Computed values

TlGeI3 in R3m, -0.8% uniaxial strain along [0001] by CHGNet 0.3.0 (machine-learned potential) → volume 56.6 Å³/atom